Cr2MgGe4O12 (space group C2) was studied in r2SCAN+U and HSE06, where its total (electronic + ionic) dielectric constant equals 8.7.
Within r2SCAN and r2SCAN+rVV10, monoclinic K2TeBr6 is found to have a total (electronic + ionic) dielectric constant of 7.3.
Within r2SCAN meta-GGA, YPdF5 (space group P-1) is found to have a total (electronic + ionic) dielectric constant of 6.5.
Within r2SCAN and r2SCAN+rVV10, AlScTe3 (space group Ama2) is found to have a total (electronic + ionic) dielectric constant of 11.9.
Within r2SCAN+U and PBEsol+U, Ti3O5 (space group P2/c) is found to have a total (electronic + ionic) dielectric constant of 20.2.
Within r2SCAN and r2SCAN+rVV10, ZnCdSe2 (space group R3m) is found to have a total (electronic + ionic) dielectric constant of 9.8.
YBiO4 (space group P2/c) was studied in r2SCAN meta-GGA, where its total (electronic + ionic) dielectric constant equals 23.1.
SnCu2BaS4 (space group C2) was studied in r2SCAN meta-GGA, where its total (electronic + ionic) dielectric constant equals 10.4.
GaScSr2S5 (space group Cmc21) was studied in r2SCAN meta-GGA, where its total (electronic + ionic) dielectric constant equals 13.5.
Al2SbAs (space group I-42d) was studied in r2SCAN and r2SCAN+rVV10, where its total (electronic + ionic) dielectric constant equals 11.0.
Within r2SCAN and r2SCAN+rVV10, AlBiBa2S5 (space group Cmc21) is found to have a total (electronic + ionic) dielectric constant of 18.8.
Within r2SCAN meta-GGA, YSeO3F (space group P21/m) is found to have a total (electronic + ionic) dielectric constant of 7.7.
Within r2SCAN meta-GGA, PtLi2O3 (space group C2/m) is found to have a total (electronic + ionic) dielectric constant of 17.8.
Within r2SCAN meta-GGA, Ga3InN4 (space group P3m1) is found to have a total (electronic + ionic) dielectric constant of 10.9.
Within r2SCAN and r2SCAN+rVV10, Al3AgAs2Te2 (space group P-4m2) is found to have a total (electronic + ionic) dielectric constant of 9.8.
Zn4KSb3O12 (space group R3) was studied in r2SCAN meta-GGA, where its total (electronic + ionic) dielectric constant equals 9.7.
perovskite WLaN3 was studied in r2SCAN meta-GGA, where its total (electronic + ionic) dielectric constant equals 73.5.
VCdCuO4 (space group Cmcm) was studied in r2SCAN meta-GGA, where its total (electronic + ionic) dielectric constant equals 13.3.
Within r2SCAN+U and HSE06, RhCoSr3O6 (space group C2/c) is found to have a total (electronic + ionic) dielectric constant of 13.0.
CrLaOS2 (space group Pnma) was studied in r2SCAN and PBEsol+U, where its total (electronic + ionic) dielectric constant equals 19.6.
MoTiY2O8 (space group I-4) was studied in r2SCAN meta-GGA, where its total (electronic + ionic) dielectric constant equals 17.1.
orthorhombic Pr2SiO4Te was studied in r2SCAN meta-GGA, where its total (electronic + ionic) dielectric constant equals 20.4.
Within r2SCAN meta-GGA, SrHfV2O8 (space group C2/m) is found to have a total (electronic + ionic) dielectric constant of 13.9.
Within r2SCAN and r2SCAN+rVV10, GaPSe2S2 (space group P1) is found to have a total (electronic + ionic) dielectric constant of 8.7.
SrZnTeO5 (space group C2/c) was studied in r2SCAN meta-GGA, where its total (electronic + ionic) dielectric constant equals 11.6.
Within r2SCAN meta-GGA, Sc3AsO7 (space group C2221) is found to have a total (electronic + ionic) dielectric constant of 21.2.
Sr5(PO4)3F (space group P63/m) was studied in r2SCAN meta-GGA, where its total (electronic + ionic) dielectric constant equals 9.2.
Within r2SCAN and r2SCAN+rVV10, SmOBr (space group P4/nmm) is found to have a total (electronic + ionic) dielectric constant of 11.7.
Within r2SCAN and r2SCAN+rVV10, BaSeS3 (space group Pnma) is found to have a total (electronic + ionic) dielectric constant of 11.0.
tetragonal SrC2 (space group I4/mmm) was studied in r2SCAN meta-GGA, where its total (electronic + ionic) dielectric constant equals 9.0.
Within r2SCAN and r2SCAN+rVV10, As2SeS2 (space group P21/c) is found to have a total (electronic + ionic) dielectric constant of 11.8.
Cu2Sr2TeSeF2 (space group P4mm) was studied in r2SCAN meta-GGA, where its total (electronic + ionic) dielectric constant equals 12.5.